Calculated properties

## AgIn8 [I4/mmm], (100) surface, 9.8 Å film
PET-MAD-S 1.6 (machine-learned potential) results
surface energy: 0.4 J/m2